Calculated properties

unsupported 5-cation-layer (111) slab cleaved from ferroelectric o-Hf₀.₅Zr₀.₅O₂ (Pca21), polar axis c, Hf and Zr in alternate planes, with 1 × (O replaced by N on the positive face and H⁺ added on the negative face) per 45 Å² cell; r²SCAN+rVV10 (remark: not checked against measurements); surface energy per unit area (mean of both faces, relative to the crystal and free NH3 and H2O at 0 K) 1.81 J/m^2; relative energy ΔE with the bulk m-phase (P21/c) and isolated NH₃ and H₂O at 0 K as reference states 550.6 meV per cation; total energy of the corresponding bulk phase relative to the bulk m-phase (P21/c) 38.7 meV per cation; per-pair energy of placing charges on the bare film's surfaces by reaction with NH₃ and elimination of H₂O (negative means energetically favourable) 0.819 eV
freestanding HfO₂ membrane with (-111) faces and 2 cation layers, derived from the monoclinic P21/c polymorph, in-plane cell optimized, areas taken as A0 (as cut), no surface passivation; one-shot HSE06 on r²SCAN+rVV10 orbitals and geometries (remark: not checked against measurements); surface energy per unit area (mean of both faces) 1.03 J/m^2; E_rel (reference: bulk monoclinic P21/c) 698.3 meV per cation
a free-standing (100) film of 6 cation layers cut from antipolar orthorhombic (Pbca) ZrO2, indexed on a 10.1 × 5.3 × 5.1 Å cell, with 3 H2O taken up on each face per 27 Å² cell; HSE06 on r²SCAN+rVV10 geometries (remark: the same calculation in r2SCAN+rVV10 missed its lab check); surface energy per unit area (mean of both faces, relative to the crystal and free H2O at 0 K) -0.32 J/m^2; E_ads per H₂O on the clean slab (negative if exothermic) -1.152 eV